HSE06 predicts that Zr on Si's site next to Zr on Si's site in α-quartz SiO2 (space group P3221) (net spin 0 μB at charge 0 and 1 μB at charge -1, in a metastable form at charge -1) (remark: the same atoms are lower as another defect; the pair isn't bound at some charges; such values missed their lab check) has a relaxation energy in charge state 0, from the equilibrium geometry of charge state -1 of 1.40 eV.
r2SCAN gives a silicon-for-hafnium substitution next to a missing oxygen atom (Si_Hf–v_O) in monoclinic hafnia (space group P2₁/c, #14) (on O bonded to 3 Hf at 2.08 Å on average, magnetization 1 μB per cell at charge -1 and 0 μB per cell at charge -2) (remark: such values missed their lab check) a relaxation energy in charge state -1, from the equilibrium geometry of charge state -2 of 0.74 eV, a Huang-Rhys parameter for charge state -1, from the relaxed geometry of charge state -2 of 22, an accepting-mode phonon energy ħΩ for charge state -1, along the -1/-2 configuration coordinate of 25 meV, a relaxation energy in charge state -2, from the equilibrium geometry of charge state -1 of 0.63 eV, a Huang-Rhys parameter for charge state -2, from the relaxed geometry of charge state -1 of 19 and an accepting-mode phonon energy ħΩ for charge state -2, along the -1/-2 configuration coordinate of 23 meV.
HSE06 gives the silicon self-interstitial (Siᵢ) in diamond cubic silicon (space group Fd3̄m, #227) (total magnetization (μB): 0 for q = +2, 1 for q = +1) (remark: one charge is never the lowest (negative U); such values missed their lab check) a relaxation energy in charge state +2, from the equilibrium geometry of charge state +1 of 0.35 eV, a Huang-Rhys parameter for charge state +2, from the relaxed geometry of charge state +1 of 18, an accepting-mode phonon energy ħΩ for charge state +2, along the +2/+1 configuration coordinate of 19 meV, an accepting-mode phonon energy ħΩ for charge state +1, along the +2/+1 configuration coordinate of 19 meV and an emission FWHM at 0 K for hole capture in charge state +1 of 0.20 eV.
r2SCAN gives a nitrogen-for-oxygen substitution (N_O) in HZO (HfZrO₄) (space group Pc, #7) (1Hf+2Zr-coordinated O site (mean 2.11 Å), net spin polarization 0 μB in the +3 charge state and 1 μB in the +2 charge state, +2 state taken in its metastable configuration) (remark: it has rearranged away from the named sites; from an extrapolated curve; such values missed their lab check) a relaxation energy in charge state +3, from the equilibrium geometry of charge state +2 of 1.81 eV.
DD-r²SCAN gives a scandium-for-silicon substitution next to a missing carbon atom (Sc_Si–v_C) in 4H-silicon carbide (on a hexagonal C lattice site and a quasi-cubic Si lattice site, total spin moment 1 μB in the 0 charge state and 0 μB in the -1 charge state) (remark: the spin is unsure; a lower electronic state was found; such values missed their lab check) a relaxation energy in charge state 0, from the equilibrium geometry of charge state -1 of 0.44 eV, a Huang-Rhys parameter for charge state 0, from the relaxed geometry of charge state -1 of 8.5, an accepting-mode phonon energy ħΩ for charge state 0, along the 0/-1 configuration coordinate of 46 meV, a relaxation energy in charge state -1, from the equilibrium geometry of charge state 0 of 0.42 eV, a Huang-Rhys parameter for charge state -1, from the relaxed geometry of charge state 0 of 7.8 and an accepting-mode phonon energy ħΩ for charge state -1, along the 0/-1 configuration coordinate of 47 meV.
HISS gives B on Ga's site next to Ca on Ga's site in wurtzite GaN (space group P63mc) (net spin 2 μB at charge +1 and 1 μB at charge 0) (remark: the same atoms are lower as another defect; such values missed their lab check) a relaxation energy in charge state +1, from the equilibrium geometry of charge state 0 of 0.68 eV, a Huang-Rhys parameter for charge state +1, from the relaxed geometry of charge state 0 of 17, an accepting-mode phonon energy ħΩ for charge state +1, along the +1/0 configuration coordinate of 34 meV, a relaxation energy in charge state 0, from the equilibrium geometry of charge state +1 of 0.76 eV, a Huang-Rhys parameter for charge state 0, from the relaxed geometry of charge state +1 of 18 and an accepting-mode phonon energy ħΩ for charge state 0, along the +1/0 configuration coordinate of 37 meV.
r2SCAN predicts that Ca on Ga's site next to a vacancy of Ga in beta-Ga2O3 (space group C2/m) (on the Ga site with 4 O neighbours at a mean 1.84 Å and the Ga site with 6 O neighbours at a mean 2.00 Å, net spin 2 μB at charge +2 and 1 μB at charge +1, in a metastable form at charge +2 and +1) (remark: one charge is never the lowest (negative U); the same atoms are lower as another defect; may be a broken-symmetry spin state; one charge would lose its carrier to a band; from an extrapolated curve; such values missed their lab check) has a relaxation energy in charge state +2, from the equilibrium geometry of charge state +1 of 0.34 eV and a Huang-Rhys parameter for charge state +2, from the relaxed geometry of charge state +1 of 6.0.
HISS predicts that a platinum-for-aluminum substitution (Pt_Al) in α-aluminum oxide (space group R3̄c, #167) (total magnetization (μB): 1 for q = -4, 0 for q = -5) (remark: it has rearranged away from the named sites; one charge is never the lowest (negative U); the same atoms are lower as another defect; an unsure charge correction; such values missed their lab check) has a relaxation energy in charge state -4, from the equilibrium geometry of charge state -5 of 1.99 eV and a relaxation energy in charge state -5, from the equilibrium geometry of charge state -4 of 2.53 eV.